DFT results

Hg4S2SeTe (space group I-4) by LDA -> Hill-averaged shear modulus G_H 15.05 GPa, E_VRH 41.54 GPa, c11 68.89 GPa, c12 52.17 GPa, c13 52.60 GPa, c33 68.81 GPa